DFT results

Sc4CS2 in No. 65 / r²SCAN / ΔHf: -1.48 eV per atom
NdRe2Ge2 in No. 12 / r²SCAN / ΔHf: -0.47 eV per atom
(110) tetragonal TlS surface in No. 140 / r2SCAN+rVV10 / surface formation energy: 0.31 J/m²
Mg3CdTe4 in P-4m2 / perturbation theory (r2SCAN) / optical dielectric constant (AMSET input): 5.5
Mg2Hg in No. 62 / GGA-PBEsol / bulk elastic modulus: 50 GPa
CdInSbTe in No. 31 / r²SCAN / V/N: 35.3 Å^3/atom
CsN in No. 2 / HSE / calculated energy gap: 0.00 eV
Sr2CuCoN2 in No. 47 / r²SCAN / ΔHf: -0.55 eV per atom